At the transition-state theory on HSE06-D3(BJ)//r2SCAN+rVV10 level, RuO4 adsorbed on a full inhibitor layer of pivalic acid (bound by tBuCOOH + NH2* → C5H9O2* + NH3; 3.4 per nm²) on amorphous Si3N4 with 4.3 NH2 and 4.3 NH per nm² (1.16 nm² cell, gas at 10 Pa) (remark: not checked against measurements; its electronic state is in doubt; one patch of a glass that a learned potential made; the slab has a lower form; with estimated vibrations) shows a log10 of the equilibrium fractional coverage by the intact molecule, ignoring reactions (250 °C) of -9.4.
At the transition-state theory on ωB97M-V//r2SCAN+rVV10 level, trichloro(cyclopentadienyl)hafnium adsorbed on a full inhibitor layer of (dimethylamino)trimethylsilane (bound by SiMe3(NMe2) + H* → SiC3H9* + C2H7N; 2.5 per nm²), less one molecule per cell, on a-HfO2 (6.7 OH/nm²) (1.19 nm² supercell, gas pressure 10 Pa) (remark: not checked against measurements; one patch of a glass that a learned potential made; with estimated vibrations) shows a log10 of the equilibrium fractional coverage by the intact molecule, ignoring reactions (250 °C) of -0.9.
According to transition-state theory on optB88-vdW//r2SCAN+rVV10, tricarbonyl(trimethylenemethane)ruthenium adsorbed on a full inhibitor layer of acetic acid (bound by AcOH + OH* → C2H3O2* + H2O; 5.7 per nm²), less one molecule per cell, on wurtzite CoO(0001) with 5.7 bridging OH per nm² (a model of cobalt's native oxide) (1.40 nm² cell, gas at 10 Pa) (remark: not checked against measurements; this method nearly closes the oxide's gap; with estimated vibrations) has a log10 of the equilibrium fractional coverage by the intact molecule, ignoring reactions (250 °C) of -6.1.
At the transition-state theory on optB88-vdW//r2SCAN+rVV10 level, RuO4 adsorbed on a full inhibitor layer of methanesulfonic acid (bound by MeSO3H + OH* → CH3SO3* + H2O; 3.4 per nm²) on a-SiO2 (4.1 OH/nm²) (1.45 nm² supercell, gas pressure 10 Pa) (remark: not checked against measurements; one patch of a glass that a learned potential made; the slab has a lower form; with estimated vibrations) shows a log10 of the equilibrium fractional coverage by the intact molecule, ignoring reactions (250 °C) of -6.6.
According to transition-state theory on optB88-vdW//r2SCAN+rVV10, trichloro(propyl)silane adsorbed on bare TiN(100) (1.16 nm² cell, gas at 10 Pa) (remark: not checked against measurements) has a log10 of the equilibrium fractional coverage by the intact molecule, ignoring reactions (250 °C) of 0.0.
At the transition-state theory on rev-vdW-DF2//r2SCAN+rVV10 level, MoOCl4 adsorbed on a full inhibitor layer of trimethoxy(propyl)silane (bound by Si(nPr)(OMe)3 → SiC5H13O2* + CH2O* + ½ H2; 2.0 per nm²), less one molecule per cell, on W(110) (clean surface) (1.48 nm² supercell, gas pressure 10 Pa) (remark: not checked against measurements; the reference layer relaxed to a lower form; with estimated vibrations) shows a log10 of the equilibrium fractional coverage by the intact molecule, ignoring reactions (400 °C) of 0.0.
According to transition-state theory on r2SCAN+rVV10, tricarbonyl(2,3-dimethylbutadiene)ruthenium adsorbed on a full inhibitor layer of aniline (bound by aniline → C6H6N* + ½ H2; 5.4 per nm²), less one molecule per cell, on Cu(111) (clean surface) (1.48 nm² supercell, gas pressure 10 Pa) (remark: not checked against measurements; with estimated vibrations) has a log10 of the equilibrium fractional coverage by the intact molecule, ignoring reactions (250 °C) of -10.5.
At the transition-state theory on rev-vdW-DF2//r2SCAN+rVV10 level, MoCl5 adsorbed on a full inhibitor layer of butanethiol (bound by BuSH → C4H9S* + ½ H2; 5.9 per nm²) on Mo(110) (clean surface) (1.54 nm² supercell, gas pressure 10 Pa) (remark: not checked against measurements; each molecule is taken to wait as the bound ion; it binds more strongly between the inhibitors; the adsorbed precursor is ionized, so this holds only at about one per cell; with estimated vibrations) shows a log10 of the equilibrium fractional coverage by the intact molecule, ignoring reactions (400 °C) of -3.9.
According to transition-state theory on r2SCAN+rVV10, tricarbonyl(1,3-cyclohexadiene)ruthenium adsorbed on a full inhibitor layer of 3-hexyne (bound by hexyne → C6H9* + ½ H2; 3.2 per nm²) on Ru(0001) (clean surface) (1.57 nm² supercell, gas pressure 10 Pa) (remark: not checked against measurements; with estimated vibrations) has a log10 of the equilibrium fractional coverage by the intact molecule, ignoring reactions (250 °C) of -9.9.
According to transition-state theory on rev-vdW-DF2//r2SCAN+rVV10, tricarbonyl(trimethylenemethane)ruthenium adsorbed on a-Al2O3 (7.2 OH/nm²) (1.11 nm² supercell, gas pressure 10 Pa) (remark: not checked against measurements; one patch of a glass that a learned potential made; the slab has a lower form) has a log10 of the equilibrium fractional coverage by the intact molecule, ignoring reactions (250 °C) of -7.9.